Calculated properties

When Ge replacing B in B1 C1 Na1 (No. 187) (1 of 12 replaced) is calculated with r²SCAN (remark: doubtful), the net spin magnetization integrated over the cell is 0.185 Bohr magnetons and the largest atomic spin magnetic moment is 0.009 Bohr magnetons.